Relaxed structures from a DFT study of these cases:
- an N dangling bond (backed by two Si) with S in place of the N near the interface of Si3N4 on the polar faces of GaN
- an N dangling bond (backed by two Si) near the interface of Si3N4 on the polar faces of GaN

They can include metastable forms and reference structures, such as a clean host or a free molecule. Learned potentials proposed many of the starting structures, and made any amorphous part.

A periodic cell (Ga75H20N145SSi50), relaxed in r2SCAN:
291
Lattice="11.4786 0 0 -0.4415 11.4701 0 -0.2932 -0.2245 23.9293" pbc="T T T"
H 7.243 10.305 0.024
N 10.164 1.234 0.447
N 0.038 6.63 0.545
N 9.188 4.406 0.691
N 1.689 0.435 0.84
N 6.997 1.968 0.798
N 3.841 2.715 0.843
N 0.766 3.567 0.838
N 6.135 4.983 0.771
N 2.171 8.858 0.831
N 10.543 9.637 0.782
N 4.306 11.093 0.785
N 3.061 5.778 0.864
N 8.308 7.356 0.928
N 5.268 8.08 0.895
N 7.421 10.406 1.013
Ga 8.741 2.501 1.255
Ga 10.139 7.841 1.348
Ga 9.236 10.974 1.317
Ga 6.532 0.276 1.448
Ga 0.407 1.68 1.362
Ga 5.695 3.173 1.411
Ga 10.956 4.876 1.422
Ga 4.755 6.264 1.418
Ga 1.788 7.031 1.367
Ga 0.845 10.185 1.385
Ga 3.375 0.903 1.458
Ga 2.587 4.088 1.467
Ga 7.85 5.562 1.464
Ga 3.92 9.339 1.493
Ga 7.002 8.616 1.559
N 0.359 1.745 3.338
N 8.799 2.508 3.271
N 10.971 4.835 3.341
N 10.11 7.849 3.31
N 9.224 10.941 3.296
N 6.536 0.2 3.4
N 3.476 0.952 3.407
N 5.656 3.264 3.37
N 2.572 4.006 3.409
N 7.878 5.552 3.383
N 4.817 6.319 3.387
N 1.695 7.091 3.353
N 3.912 9.366 3.411
N 0.818 10.126 3.359
N 7.005 8.615 3.462
Ga 1.684 0.453 3.989
Ga 10.095 1.24 3.992
Ga 7.015 2 3.959
Ga 3.903 2.739 4.03
Ga 0.806 3.512 4.001
Ga 9.215 4.271 3.985
Ga 6.105 5.033 4.022
Ga 3.026 5.809 3.987
Ga -0.049 6.604 4.019
Ga 8.355 7.339 4.017
Ga 2.124 8.864 4.02
Ga 10.534 9.649 3.974
Ga 7.459 10.431 4.004
Ga 5.232 8.086 4.057
Ga 4.347 11.16 4.054
N 7.009 1.992 5.928
N 9.219 4.28 5.935
N 10.532 9.65 5.932
N 1.689 0.461 5.96
N 10.096 1.228 5.955
N 3.903 2.75 5.98
N 0.811 3.514 5.957
N 6.118 5.037 5.962
N 3.022 5.807 5.952
N -0.064 6.584 5.966
N 8.346 7.349 5.956
N 5.229 8.099 5.99
N 2.132 8.878 5.968
N 7.457 10.419 5.955
N 4.346 11.163 5.996
Ga 6.563 0.213 6.596
Ga 3.45 0.97 6.617
Ga 0.382 1.736 6.628
Ga 8.764 2.498 6.583
Ga 5.676 3.248 6.592
Ga 2.575 4.026 6.609
Ga 10.983 4.789 6.601
Ga 7.888 5.558 6.564
Ga 4.785 6.304 6.6
Ga 1.714 7.089 6.596
Ga 10.106 7.882 6.601
Ga 7.006 8.63 6.574
Ga 3.896 9.375 6.61
Ga 0.811 10.154 6.618
Ga 9.219 10.915 6.606
N 8.758 2.505 8.532
N 5.67 3.243 8.542
N 7.883 5.574 8.5
N 4.788 6.295 8.546
N 1.718 7.093 8.537
N 10.112 7.911 8.55
N 6.999 8.634 8.517
N 3.893 9.362 8.549
N 6.552 0.201 8.556
N 3.453 0.974 8.568
N 0.392 1.73 8.601
N 2.571 4.021 8.572
N 10.997 4.788 8.558
N 0.821 10.152 8.587
N 9.218 10.914 8.562
Ga 9.202 4.305 9.13
Ga -0.053 6.606 9.14
Ga 8.337 7.364 9.119
Ga 5.237 8.09 9.138
Ga 10.082 1.234 9.19
Ga 6.996 1.984 9.189
Ga 3.902 2.756 9.213
Ga 6.13 5.025 9.153
Ga 3.013 5.806 9.201
Ga 2.135 8.864 9.224
Ga 7.449 10.405 9.183
Ga 4.323 11.147 9.167
Ga 1.718 0.445 9.276
Ga 0.831 3.505 9.272
Ga 10.55 9.689 9.282
N 8.347 7.392 11.035
N 10.046 1.255 11.119
N 9.186 4.347 11.055
N 6.141 4.997 11.1
N 3.005 5.807 11.147
N -0.062 6.64 11.058
N 5.25 8.059 11.074
N 7.438 10.404 11.147
N 4.285 11.098 11.103
N 1.751 0.425 11.248
N 6.995 1.965 11.157
N 3.904 2.763 11.168
N 2.147 8.835 11.181
N 0.817 3.501 11.298
N 10.56 9.758 11.309
Ga 6.484 0.156 11.71
Ga 8.773 2.572 11.707
Ga 10.945 4.873 11.652
Ga 7.865 5.642 11.711
Ga 4.801 6.266 11.701
Ga 10.093 7.916 11.731
Ga 7.001 8.605 11.7
Ga 3.933 9.29 11.748
Ga 3.51 0.972 11.841
Ga 5.676 3.23 11.771
Ga 1.673 7.055 11.816
Ga 0.338 1.645 11.886
Ga 2.615 4.054 11.928
Ga 9.132 11.014 11.872
Ga 0.932 10.114 12.014
H 0.124 1.048 13.314
H 3.857 1.158 13.448
N 6.078 -0.05 13.533
N 8.929 2.96 13.573
N 10.715 5.282 13.569
N 8.057 5.816 13.627
N 5.07 6.141 13.59
N 9.988 7.883 13.635
N 6.99 8.341 13.6
N 1.391 7.116 13.742
N 4.053 8.689 13.744
N 5.625 3.151 13.841
N 3.07 4.314 13.774
N 8.998 -0.009 13.931
H -0.053 4.626 13.923
N 1.555 9.797 13.961
H 6.611 3.332 14.057
Si 9.105 4.598 14.088
Si 8.396 7.457 14.146
H 4.241 9.633 14.119
Si 5.508 7.65 14.194
Si 4.661 4.678 14.336
Si -0.241 6.875 14.261
Si 5.542 1.297 14.54
Si 2.38 8.325 14.481
H 9.305 10.972 14.477
Si 6.931 11.146 14.61
Si 8.782 1.694 14.714
S 0.497 3.122 14.808
Si 2.332 3.932 15.239
N 7.199 1.354 15.252
Si 0.878 10.567 15.261
N 1.551 0.746 15.549
N 10.65 10.659 15.68
N 3.438 2.701 15.83
N 9.068 4.352 15.768
N 4.65 0.415 15.907
N 5.697 7.647 15.908
N 8.468 7.857 15.863
N 6.586 10.164 15.939
N 9.954 1.787 16.015
N -0.396 6.779 16.012
N 4.723 4.825 16.081
Si 10.413 3.436 16.247
N 2.808 8.019 16.168
Si -0.119 0.826 16.273
Si 3.04 1.149 16.291
N 1.966 5.222 16.399
H 8.934 5.162 16.361
Si 7.04 8.582 16.454
Si 9.803 7.582 16.905
Si 4.377 7.92 16.903
N 1.252 9.964 16.897
Si 5.268 10.847 16.926
Si 4.578 3.326 16.979
H 6.431 2.014 17.051
Si 0.493 5.724 17.131
Si 3.466 5.382 17.211
Si -0.387 10.205 17.301
N 4.238 9.562 17.541
N 11.031 4.189 17.614
Si 2.497 9.143 17.604
N 5.726 2.341 17.72
N 2.603 1.347 17.933
H 6.813 6.033 17.851
N 10.287 8.916 17.945
N -0.139 0.324 18.011
N 9.396 6.428 18.093
N 4.077 6.687 18.107
N 6.86 0.103 18.18
N 3.524 3.981 18.188
N 7.089 8.755 18.165
H 1.994 0.634 18.31
N 0.612 6.721 18.574
H 8.729 2.13 18.699
Si 7.93 5.986 18.808
Si 2.685 2.722 18.938
Si 7.379 10.348 18.889
Si 10.055 3.874 19.089
Si 5.931 1.262 19.158
N 9.636 2.196 19.154
N 2.107 8.831 19.343
Si 10.368 0.676 19.43
N 8.358 4.422 19.354
Si 10.574 6.502 19.369
N 8.984 10.664 19.515
Si 6.506 8.117 19.731
Si 10.115 9.287 19.651
Si 4.284 6.27 19.833
Si 1.608 7.251 19.937
N 4.987 -0.07 19.959
N 1.303 3.02 19.959
N 3.813 2.297 20.134
N 10.938 4.971 20.082
N 5.433 4.894 20.176
N 2.571 5.844 20.269
N 7.504 6.854 20.26
N 9.909 7.759 20.32
N 4.899 7.915 20.283
N 6.646 9.746 20.327
N 6.405 2.467 20.376
N 2.148 0.309 20.512
Si 7.116 4.033 20.451
Si 1.135 4.643 20.617
N -0.023 9.88 20.605
Si 1.723 10.053 20.587
Si 3.78 0.733 20.8
Si 4.9 3.36 20.765
Si 4.787 9.732 20.811
N 10.997 0.928 21.144
Si 1.137 1.589 21.056
H -0.381 10.694 21.122
Si 8.705 7.366 21.477
H 0.176 8.222 21.52
N 0.713 7.355 21.56
N 3.145 9.871 21.68
Si 7.268 10.089 21.925
N 8.369 0.281 22.153
N 7.367 4.299 22.185
N 0.782 4.822 22.325
N 8.218 8.743 22.325
N 4.522 3.633 22.422
N 9.554 6.02 22.367
N 5.536 10.142 22.413
H 7.569 0.821 22.504
N 4.083 0.934 22.477
Si 9.809 1.255 22.506
N 1.681 2.297 22.538
N 10.125 3.031 22.523
H 5.497 6.118 22.569
Si -0.155 6.231 22.651
Si 8.974 4.393 22.845
Si 0.386 3.347 23.046
Si 5.79 4.721 22.952
Si 4.056 10.824 22.965
Si 3.432 2.401 23.051
H 1.936 8.631 23.738
H 10.176 9.396 23.69
H 7.961 7.284 23.846
H 5.012 7.908 23.804

A periodic cell (Ga75H20N145SSi50, charge +1, net moment 1 μB), relaxed in r2SCAN:
291
Lattice="11.4786 0 0 -0.4415 11.4701 0 -0.2932 -0.2245 23.9293" pbc="T T T"
H 7.264 10.265 0.015
N 10.154 1.241 0.411
N 0.034 6.639 0.541
N 9.179 4.42 0.69
N 1.68 0.432 0.825
N 6.984 1.97 0.782
N 3.823 2.715 0.833
N 0.752 3.569 0.828
N 6.118 4.984 0.782
N 2.166 8.857 0.832
N 10.537 9.637 0.782
N 4.294 11.094 0.771
N 3.054 5.779 0.86
N 8.3 7.356 0.93
N 5.262 8.079 0.9
N 7.417 10.402 1.003
Ga 8.726 2.506 1.252
Ga 9.232 10.973 1.312
Ga 6.528 0.273 1.437
Ga 0.399 1.679 1.351
Ga 5.682 3.168 1.415
Ga 10.949 4.881 1.427
Ga 4.74 6.267 1.436
Ga 1.784 7.031 1.376
Ga 10.132 7.844 1.355
Ga 0.84 10.184 1.388
Ga 3.362 0.901 1.458
Ga 2.576 4.092 1.471
Ga 7.836 5.564 1.477
Ga 3.915 9.34 1.494
Ga 6.996 8.614 1.568
N 0.355 1.737 3.327
N 8.796 2.501 3.262
N 10.968 4.828 3.341
N 10.107 7.84 3.313
N 9.223 10.934 3.29
N 6.535 0.191 3.389
N 3.473 0.944 3.403
N 5.652 3.254 3.369
N 2.568 3.999 3.409
N 7.874 5.544 3.39
N 4.811 6.311 3.397
N 1.692 7.083 3.357
N 3.91 9.359 3.411
N 0.816 10.118 3.359
N 7.004 8.606 3.467
Ga 1.68 0.445 3.989
Ga 10.093 1.232 3.99
Ga 7.012 1.989 3.959
Ga 3.898 2.73 4.032
Ga 0.802 3.502 4.002
Ga 9.213 4.262 3.988
Ga 6.101 5.022 4.03
Ga 3.021 5.8 4
Ga -0.051 6.595 4.027
Ga 8.354 7.33 4.027
Ga 2.123 8.855 4.025
Ga 10.532 9.64 3.978
Ga 7.458 10.423 4.005
Ga 5.23 8.078 4.065
Ga 4.346 11.152 4.052
N 7.013 1.975 5.928
N 9.223 4.263 5.937
N 10.534 9.629 5.938
N 1.691 0.445 5.959
N 10.098 1.212 5.953
N 3.905 2.735 5.981
N 0.813 3.497 5.957
N 6.122 5.021 5.969
N 3.023 5.791 5.962
N -0.063 6.565 5.973
N 8.352 7.331 5.965
N 5.234 8.082 5.996
N 2.134 8.858 5.973
N 7.46 10.401 5.955
N 4.35 11.146 5.994
Ga 6.568 0.195 6.595
Ga 3.454 0.953 6.612
Ga 0.385 1.719 6.627
Ga 8.767 2.482 6.588
Ga 5.68 3.231 6.594
Ga 2.575 4.008 6.614
Ga 10.986 4.771 6.607
Ga 7.893 5.539 6.572
Ga 4.79 6.286 6.607
Ga 1.712 7.07 6.607
Ga 10.111 7.859 6.617
Ga 7.013 8.61 6.581
Ga 3.899 9.356 6.61
Ga 0.814 10.136 6.62
Ga 9.223 10.898 6.606
N 8.765 2.485 8.539
N 5.68 3.221 8.546
N 7.897 5.545 8.51
N 7.013 8.604 8.525
N 3.9 9.335 8.55
N 6.562 0.174 8.556
N 3.463 0.951 8.564
N 0.399 1.705 8.601
N 2.575 3.995 8.579
N 11.004 4.758 8.564
N 4.799 6.269 8.554
N 1.716 7.063 8.552
N 10.124 7.872 8.572
N 0.829 10.129 8.591
N 9.228 10.889 8.565
Ga 9.217 4.282 9.15
Ga 8.345 7.329 9.14
Ga 5.248 8.066 9.138
Ga 10.091 1.211 9.188
Ga 7.004 1.958 9.188
Ga 3.912 2.733 9.206
Ga 6.146 5.001 9.16
Ga 3.022 5.78 9.202
Ga -0.048 6.559 9.175
Ga 2.142 8.835 9.223
Ga 7.461 10.376 9.182
Ga 4.332 11.121 9.156
Ga 1.728 0.425 9.265
Ga 0.835 3.477 9.282
Ga 10.557 9.656 9.279
N 10.055 1.23 11.119
N 9.212 4.317 11.083
N 6.168 4.969 11.11
N 3.022 5.776 11.148
N -0.056 6.561 11.111
N 8.359 7.341 11.063
N 5.266 8.036 11.076
N 7.457 10.367 11.147
N 4.299 11.066 11.095
N 1.781 0.397 11.246
N 7.003 1.932 11.161
N 3.923 2.735 11.167
N 2.152 8.798 11.182
N 0.828 3.445 11.311
N 10.57 9.707 11.307
Ga 6.501 0.117 11.699
Ga 8.779 2.543 11.696
Ga 10.963 4.794 11.739
Ga 4.82 6.241 11.69
Ga 10.109 7.866 11.741
Ga 7.021 8.571 11.705
Ga 3.941 9.259 11.737
Ga 3.539 0.946 11.811
Ga 5.694 3.207 11.772
Ga 7.891 5.591 11.76
Ga 1.687 7.015 11.822
Ga 0.351 1.569 11.906
Ga 2.629 4.019 11.919
Ga 9.157 10.981 11.863
Ga 0.932 10.087 11.988
H 0.034 0.622 13.191
N 6.064 -0.111 13.517
H 3.945 1.166 13.462
N 8.941 2.907 13.57
N 5.114 6.129 13.574
N 10.014 7.778 13.643
N 7.022 8.295 13.611
N 8.108 5.735 13.7
N 4.061 8.662 13.746
N 5.636 3.143 13.835
N 3.101 4.331 13.752
N 10.758 5.12 13.754
N 1.399 7.087 13.754
N 8.979 -0.06 13.916
N 1.575 9.789 13.933
H 6.62 3.315 14.063
H -0.03 4.437 14.11
H 4.248 9.613 14.106
Si 9.102 4.484 14.216
Si 8.417 7.394 14.167
Si 5.523 7.631 14.192
Si 4.678 4.682 14.318
Si -0.217 6.795 14.293
Si 5.511 1.263 14.49
S 0.731 2.707 14.468
Si 2.383 8.307 14.468
H 9.293 10.932 14.455
Si 6.91 11.1 14.594
Si 8.754 1.629 14.653
N 7.18 1.311 15.218
Si 2.344 3.81 15.157
Si 0.884 10.59 15.19
N 1.576 0.8 15.536
N 10.676 10.703 15.634
N 3.494 2.673 15.817
N 4.657 0.376 15.903
N 8.79 4.194 15.916
N 5.689 7.627 15.913
N 8.473 7.838 15.877
N 6.585 10.138 15.941
N 9.916 1.755 15.964
N -0.412 6.749 16.03
N 4.705 4.846 16.061
Si -0.124 0.875 16.218
N 2.775 8.01 16.169
Si 3.109 1.137 16.316
N 1.887 5.092 16.341
H 8.516 5.048 16.391
Si 7.036 8.56 16.452
Si 9.819 3.197 16.821
Si 9.813 7.581 16.91
Si 4.358 7.901 16.894
N 1.297 10.075 16.851
Si 5.271 10.825 16.918
H 6.413 1.996 17.015
Si 4.601 3.357 16.963
Si 0.445 5.655 17.102
Si 3.401 5.369 17.153
Si -0.361 10.25 17.258
N 4.235 9.545 17.529
N 10.948 4.163 17.616
Si 2.495 9.164 17.573
N 5.741 2.36 17.699
N -0.13 0.389 17.945
N 2.612 1.354 17.928
H 6.839 6.018 17.886
N 10.332 8.95 17.916
N 9.41 6.456 18.129
N 4.014 6.669 18.082
N 6.835 0.111 18.16
N 3.524 3.994 18.161
N 7.093 8.753 18.163
H 2.047 0.625 18.335
N 0.631 6.698 18.539
N 9.585 2.299 18.776
Si 2.697 2.743 18.918
Si 7.948 6.031 18.857
Si 7.358 10.362 18.859
H 8.59 2.264 19.007
Si 5.909 1.283 19.14
Si 10.076 3.99 19.169
Si 10.343 0.727 19.315
N 2.062 8.862 19.303
N 8.384 4.472 19.441
Si 10.605 6.57 19.381
N 8.97 10.722 19.433
Si 10.107 9.341 19.619
Si 6.497 8.142 19.731
Si 4.275 6.279 19.806
N 4.967 -0.052 19.937
N 1.317 3.075 19.929
Si 1.614 7.268 19.903
N 3.829 2.305 20.105
N 10.98 5.044 20.119
N 5.428 4.909 20.166
N 4.883 7.929 20.245
N 2.578 5.867 20.278
N 7.497 6.893 20.29
N 9.9 7.822 20.31
N 6.639 9.772 20.31
N 6.421 2.494 20.358
N 2.121 0.347 20.486
Si 7.088 4.085 20.482
Si 1.185 4.687 20.637
N -0.048 9.941 20.58
Si 1.699 10.087 20.562
Si 3.761 0.744 20.789
Si 4.896 3.37 20.763
Si 4.768 9.756 20.787
N 10.92 1.049 21.006
Si 1.107 1.64 21.002
H -0.407 10.753 21.087
N 0.704 7.376 21.527
Si 8.709 7.421 21.488
H 0.169 8.243 21.496
N 3.121 9.899 21.644
Si 7.244 10.129 21.912
N 8.333 0.333 22.106
N 7.34 4.335 22.205
N 0.791 4.845 22.334
N 8.22 8.805 22.317
N 4.5 3.64 22.412
N 9.548 6.057 22.36
N 5.511 10.16 22.386
N 4.058 0.945 22.463
H 7.536 0.865 22.48
Si 9.768 1.297 22.485
N 1.644 2.306 22.506
N 10.099 3.07 22.496
H 5.45 6.126 22.578
Si -0.155 6.254 22.653
Si 8.953 4.432 22.855
Si 3.408 2.406 23.046
Si 0.371 3.367 23.041
Si 5.756 4.736 22.973
Si 4.035 10.835 22.955
H 1.929 8.628 23.74
H 10.172 9.396 23.69
H 7.948 7.267 23.849
H 5.006 7.897 23.81

A periodic cell (Ga75H20N145SSi50, charge +2), relaxed in HSE06:
291
Lattice="11.4786 0 0 -0.4415 11.4701 0 -0.2932 -0.2245 23.9293" pbc="T T T"
H 7.285 10.247 0.017
N 10.151 1.244 0.413
N 0.029 6.646 0.533
N 9.175 4.425 0.688
N 1.678 0.434 0.841
N 6.983 1.97 0.797
N 3.821 2.717 0.83
N 0.749 3.572 0.827
N 6.114 4.985 0.779
N 2.163 8.859 0.841
N 10.535 9.64 0.793
N 4.291 11.092 0.762
N 3.051 5.779 0.878
N 8.3 7.358 0.936
N 5.263 8.079 0.91
N 7.417 10.399 1.003
Ga 8.722 2.511 1.26
Ga 9.229 10.971 1.322
Ga 6.53 0.269 1.437
Ga 0.4 1.683 1.355
Ga 5.68 3.169 1.418
Ga 10.947 4.884 1.425
Ga 4.739 6.267 1.444
Ga 1.78 7.032 1.38
Ga 10.131 7.847 1.364
Ga 0.838 10.185 1.4
Ga 3.363 0.902 1.459
Ga 2.575 4.091 1.476
Ga 7.832 5.567 1.478
Ga 3.914 9.339 1.497
Ga 6.995 8.613 1.578
N 0.353 1.737 3.331
N 8.797 2.501 3.267
N 10.968 4.827 3.34
N 10.107 7.837 3.32
N 9.222 10.933 3.298
N 6.536 0.187 3.39
N 3.475 0.942 3.404
N 5.652 3.253 3.372
N 2.567 3.995 3.413
N 7.874 5.542 3.391
N 4.812 6.308 3.404
N 1.691 7.08 3.362
N 3.912 9.357 3.414
N 0.816 10.116 3.369
N 7.006 8.603 3.476
Ga 1.681 0.444 3.987
Ga 10.093 1.231 3.993
Ga 7.012 1.985 3.957
Ga 3.899 2.728 4.033
Ga 0.801 3.502 4.003
Ga 9.214 4.261 3.99
Ga 6.102 5.02 4.033
Ga 3.021 5.797 4
Ga -0.051 6.592 4.03
Ga 8.355 7.326 4.032
Ga 2.124 8.852 4.027
Ga 10.532 9.636 3.983
Ga 7.458 10.42 4.009
Ga 5.231 8.076 4.068
Ga 4.348 11.149 4.052
N 7.015 1.97 5.93
N 9.226 4.258 5.942
N 10.534 9.621 5.944
N 1.694 0.44 5.962
N 10.099 1.207 5.959
N 3.908 2.731 5.984
N 0.814 3.492 5.961
N 6.125 5.016 5.974
N 3.025 5.785 5.967
N -0.06 6.558 5.978
N 8.354 7.324 5.971
N 5.236 8.076 6.002
N 2.137 8.851 5.977
N 7.462 10.395 5.961
N 4.353 11.14 5.996
Ga 6.571 0.19 6.592
Ga 3.459 0.948 6.605
Ga 0.387 1.714 6.621
Ga 8.769 2.477 6.586
Ga 5.683 3.226 6.591
Ga 2.578 4.003 6.612
Ga 10.989 4.765 6.609
Ga 7.896 5.533 6.574
Ga 4.792 6.28 6.606
Ga 1.714 7.063 6.608
Ga 10.113 7.85 6.619
Ga 7.016 8.603 6.581
Ga 3.902 9.35 6.609
Ga 0.817 10.129 6.612
Ga 9.224 10.891 6.605
N 8.77 2.477 8.545
N 5.685 3.215 8.548
N 7.903 5.536 8.516
N 7.018 8.594 8.53
N 6.568 0.166 8.558
N 3.473 0.944 8.562
N 0.403 1.697 8.603
N 2.578 3.987 8.586
N 11.011 4.748 8.573
N 4.803 6.262 8.559
N 1.717 7.054 8.558
N 10.129 7.856 8.579
N 3.904 9.327 8.553
N 0.831 10.116 8.587
N 9.231 10.878 8.569
Ga 8.349 7.319 9.143
Ga 5.253 8.059 9.136
Ga 4.34 11.112 9.15
Ga 1.737 0.412 9.236
Ga 10.093 1.2 9.175
Ga 7.007 1.95 9.182
Ga 3.918 2.726 9.196
Ga 9.223 4.275 9.15
Ga 6.152 4.994 9.158
Ga 3.027 5.775 9.2
Ga -0.042 6.546 9.183
Ga 2.145 8.826 9.216
Ga 7.462 10.366 9.179
Ga 0.838 3.467 9.276
Ga 10.559 9.64 9.268
N 10.06 1.214 11.121
N 9.225 4.307 11.089
N 6.177 4.962 11.114
N -0.047 6.537 11.13
N 8.363 7.329 11.071
N 5.271 8.031 11.08
N 4.308 11.058 11.097
N 1.796 0.379 11.22
N 7.009 1.923 11.161
N 3.932 2.727 11.169
N 3.027 5.771 11.152
N 2.154 8.792 11.183
N 7.458 10.356 11.154
N 0.834 3.421 11.336
N 10.57 9.687 11.303
Ga 6.507 0.111 11.7
Ga 8.782 2.535 11.685
Ga 4.83 6.236 11.682
Ga 10.114 7.844 11.744
Ga 7.026 8.557 11.71
Ga 3.942 9.252 11.725
Ga 3.548 0.937 11.779
Ga 0.362 1.526 11.842
Ga 5.703 3.202 11.765
Ga 10.972 4.77 11.752
Ga 7.902 5.578 11.763
Ga 1.695 7.013 11.826
Ga 9.161 10.96 11.838
Ga 2.641 4.012 11.899
Ga 0.926 10.083 11.96
H 0.076 0.499 13.166
N 6.063 -0.097 13.524
H 3.969 1.176 13.481
N 8.937 2.907 13.557
N 5.118 6.126 13.572
N 10.025 7.731 13.646
N 7.026 8.276 13.62
N 8.136 5.718 13.706
N 4.056 8.674 13.749
N 5.62 3.146 13.84
N 3.072 4.356 13.753
N 10.814 5.042 13.812
N 1.399 7.132 13.762
N 8.97 -0.042 13.93
N 1.574 9.855 13.93
H 6.598 3.328 14.075
H 4.268 9.623 14.094
H -0.003 4.366 14.189
Si 9.114 4.465 14.229
Si 8.424 7.375 14.176
Si 5.518 7.631 14.191
S 1.111 2.325 14.347
Si 4.664 4.687 14.304
Si -0.201 6.771 14.304
H 9.274 10.937 14.448
Si 5.49 1.275 14.48
Si 2.377 8.357 14.469
Si 8.742 1.645 14.641
Si 6.902 11.118 14.604
Si 0.85 10.686 15.14
N 7.174 1.321 15.228
Si 2.407 3.807 15.184
N 1.417 1.026 15.462
N 10.681 10.694 15.68
N 3.514 2.645 15.829
N 4.645 0.37 15.912
N 9.977 1.845 15.9
N 8.751 4.172 15.925
N 5.672 7.632 15.915
N 8.476 7.841 15.884
N 6.588 10.143 15.942
N 4.656 4.837 16.049
N -0.411 6.745 16.035
N 2.743 8.074 16.178
Si 11.229 0.831 16.309
N 1.856 5.057 16.341
Si 3.113 1.12 16.354
H 8.376 5 16.37
Si 7.03 8.559 16.447
N 1.391 10.291 16.812
Si 9.786 3.215 16.858
Si 9.823 7.584 16.913
Si 4.34 7.914 16.896
Si 5.285 10.831 16.925
H 6.4 1.986 17.009
Si 4.601 3.357 16.976
Si 0.421 5.652 17.115
Si 3.376 5.368 17.155
Si -0.28 10.251 17.29
Si 2.514 9.243 17.541
N 4.249 9.557 17.531
N 10.931 4.178 17.622
N 5.738 2.356 17.698
N 2.553 1.38 17.921
H 6.848 6.035 17.881
N 10.411 8.945 17.92
N -0.154 0.38 17.977
N 9.42 6.471 18.141
N 3.985 6.676 18.069
N 6.83 0.122 18.162
N 3.518 3.999 18.16
N 7.091 8.758 18.159
H 2.096 0.63 18.412
N 0.63 6.688 18.538
N 9.571 2.316 18.739
Si 2.691 2.76 18.929
Si 7.954 6.049 18.858
Si 7.346 10.364 18.857
H 8.578 2.291 18.978
Si 5.894 1.296 19.146
Si 10.068 4.016 19.178
Si 10.317 0.733 19.348
N 2.032 8.901 19.253
N 8.379 4.483 19.436
Si 10.61 6.586 19.398
N 8.961 10.719 19.423
Si 10.108 9.352 19.615
Si 6.49 8.147 19.727
Si 4.269 6.287 19.799
N 4.96 -0.046 19.925
N 1.321 3.099 19.937
Si 1.614 7.286 19.873
N 3.844 2.295 20.079
N 10.978 5.055 20.128
N 5.418 4.916 20.162
N 4.873 7.938 20.224
N 2.576 5.889 20.269
N 7.489 6.899 20.288
N 9.884 7.842 20.309
N 6.628 9.777 20.304
N 6.419 2.511 20.35
N 2.109 0.367 20.465
Si 7.078 4.106 20.482
Si 1.692 10.106 20.542
Si 1.185 4.713 20.644
N -0.052 9.959 20.57
Si 3.754 0.738 20.789
Si 4.895 3.371 20.76
Si 4.764 9.769 20.773
N 10.908 1.068 21.005
Si 1.1 1.661 21.001
H -0.412 10.756 21.095
N 0.688 7.378 21.485
Si 8.696 7.431 21.489
H 0.15 8.241 21.455
N 3.114 9.924 21.612
Si 7.234 10.136 21.908
N 8.33 0.337 22.105
N 7.335 4.346 22.2
N 0.788 4.856 22.336
N 8.2 8.811 22.314
N 4.495 3.637 22.404
N 9.541 6.068 22.354
N 5.499 10.168 22.369
N 4.044 0.949 22.457
H 7.529 0.873 22.457
Si 9.757 1.307 22.508
N 1.638 2.315 22.503
N 10.095 3.078 22.499
H 5.431 6.121 22.571
Si -0.166 6.261 22.647
Si 8.947 4.441 22.858
Si 4.029 10.841 22.949
Si 3.401 2.41 23.045
Si 0.365 3.376 23.042
Si 5.749 4.735 22.971
H 10.174 9.4 23.704
H 5.009 7.892 23.822
H 1.923 8.633 23.751
H 7.95 7.272 23.857
